First-principles data

1. Sn3Si2 [Cm], neutral Sn vacancy (site 1 of 6), 30-atom cell: r2SCAN mean outward displacement of first-shell atoms from the defect site -0.529 angstrom, largest displacement magnitude among host-lattice atoms 0.578 angstrom
2. Ir3Ni [P4/mmm], (110) surface, 7.6 Å film: r2SCAN theoretical band gap 0.00 eV